compound	system	functional	remark	C_Q(¹⁷O) [MHz]
amorphous InGaZnO4 of low density (5.24 g/cm³)	O atom (bonded to 2 In and 2 Zn; to 1 In and 2 Zn without the defect; 3.11 Å from the defect) at an O vacancy (charge 0; the missing O was bonded to 3 In and 1 Zn; nearest metals In at 1.5 Å, In at 2.0 Å, Zn at 2.8 Å, In at 2.8 Å and In at 3.3 Å)	LAK on r²SCAN geometries	such values missed their lab check; a learned potential made the glass	1.11